Ti2Os3P2 in R3m was studied in r2SCAN, where its ΔHf equals -0.50 eV atom⁻¹.
Pt2B in Pnnm was studied in HSE06 (remark: doubtful: it includes the strain energy of another functional's geometry), where its ΔHf equals -0.37 eV atom⁻¹.
tetragonal Ca₂PtGaN in P4/mmm was studied in vdW-DF-cx, where its ΔHf equals -0.72 eV atom⁻¹.
tetragonal Y₅In in P4/mmm was studied in SevenNet-0 (machine-learned potential), where its ΔHf equals -0.19 eV atom⁻¹.
Within MACE-MPA-0 (machine-learned potential), Mg4Zn3HgAs4 in P1 (remark: doubtful: it relaxed to a cell whose proportions differ from the given one's by over 8%) is found to have a ΔHf of -0.27 eV atom⁻¹.
Within HSE06, LiRbKAs in F-43m is found to have a ΔHf of -0.10 eV atom⁻¹.
orthorhombic Na₃LiCl₄ in Imm2 was studied in r2SCAN, where its ΔHf equals -2.02 eV atom⁻¹.
orthorhombic Al₃BP₄ in Pmm2 was studied in BEEF-vdW (remark: doubtful: it includes the strain energy of another functional's geometry), where its ΔHf equals -0.45 eV atom⁻¹.
Sc2ZrN in Immm was studied in HSE06 (remark: doubtful: it includes the strain energy of another functional's geometry), where its ΔHf equals -0.97 eV atom⁻¹.
SrCaMg4Si2Sn2 in Amm2 was studied in PET-MAD-S 1.6 (machine-learned potential), where its ΔHf equals -0.42 eV atom⁻¹.
Experimentally, LaNi3Cu2 (P6/mmm) has a formation enthalpy of -128.3 kJ/mol (298 K). Within r2SCAN, orthorhombic LaNi₃Cu₂ in Cmmm is found to have a ΔHf of -0.22 eV atom⁻¹.
tetragonal Ti₂Au in I4/mmm was studied in vdW-DF-cx, where its ΔHf equals -0.37 eV atom⁻¹.